Crystal, Space group, Case, Functional, Remark, Result
Mn4Pt5, I4/mmm, -, HSE06, not the ground state, electronic density of states near the Fermi level (within about 0.2 eV) 0.264 states/eV per atom; degree of spin polarisation around EF -7.53 %; maximum site-projected spin moment 4.295 Bohr magnetons
Yb2O2Te, P-3m1, pressurized to 3 GPa, N12-SX, 4f levels left out, calculated bandgap energy 1.1 eV
Rb3MnO4, I-42m, -, SevenNet-0+D3(BJ) (machine-learned potential), without LO-TO splitting, maximum zone-center phonon frequency (no LO-TO splitting) 735 1/cm
W5Se6Te4, P-3m1, -, LDA, -, calculated bandgap energy 0.0 eV